We ran r²SCAN on Sc4NbV3Si4 [#121] and found that its density of states within about 0.4 eV of the Fermi energy is 0.609 states/eV per atom, its spin polarisation near the Fermi level is 9.00 % and its maximum spin magnetic moment on a single atom is 0.419 μB. We ran GGA-PBEsol on YPd6Ga [#123] and found that its enthalpy of formation is -0.67 eV per atom. We ran r2SCAN+rVV10 on BaSr2NiO4 [#15] and found that its maximum spin magnetic moment on a single atom is 1.368 μB and its enthalpy of mixing ΔH_mix from the R-3c end members Ba3NiO4 and Sr3NiO4 is 19.57 meV/atom. When La4Hg3Zn [#123] (at 8 GPa) is calculated with HSE (remark: without LO-TO splitting), the highest phonon wavenumber at q = 0 (without LO–TO splitting) is 144 cm^-1. When HgZnCdSe3 [Cc] (+2% uniaxial strain along [010]) is calculated with TPSSh, the theoretical bandgap energy is 0.89 eV. When PdZn2 [Fm-3m] (on the lattice of PdAl2) is calculated with r2SCAN+SOC, the density of states within about 0.2 eV of the Fermi energy is 0.296 states/eV per atom and the avg. Fermi velocity vF is 11.37 10⁵ m/s. When In4P3As [R-3m] is calculated with r²SCAN, the enthalpy of formation is -0.11 eV per atom. We ran GGA-PBEsol on Rb2BaThSe4 [#10] and found that its enthalpy of formation is -1.67 eV per atom. When Al3B3As4Sb2 [#156] ((0001) biaxial strain, ε∥ = +1.5%, ε⊥ = 0) is calculated with SG4 (remark: without LO-TO splitting), the highest phonon wavenumber at q = 0 (without LO–TO splitting) is 602 cm^-1. When AuInBi [P63mc] is calculated with WC, the density of states within about 0.2 eV of the Fermi energy is 0.501 states/eV per atom. We ran HSE on BaMgCu2P2 [#164] (biaxially strained by -1% in the (11-20) plane) and found that its average volume per atom is 18.6 A^3/atom. We ran GGA-PBEsol on MoN [P63/mmc] and found that its lowest optical-branch frequency at the BZ center (negative for an imaginary mode) is 116.0 cm^-1.